DFT results

Crystal  System  Theory  Remark  Core-level Zn 2p binding-energy shift (relative to its element's mean in the defect-free film) [eV]
melt-quenched amorphous InGaZnO4 (quench rate 270 K/ps)  Zn atom (with a share of the trapped electrons; neighbours O at 1.89, 1.94 and 2.07 Å; nearest metal In at 2.50 Å; 3.5 Å from the defect) at interstitial H (charge -1; as a hydroxyl; nearest metals Ga at 2.5 Å, Zn at 2.6 Å, Ga at 2.6 Å, In at 2.8 Å and Ga at 3.0 Å)  r²SCAN ΔSCF  not checked against measurements; a learned potential made the glass; metals trap two of the electrons, and in HSE06 such forms are almost never as stable as charge +1; includes a lasting rearrangement of the glass; without the cell's charged background, about 0.2 eV higher per unit of positive charge  -0.35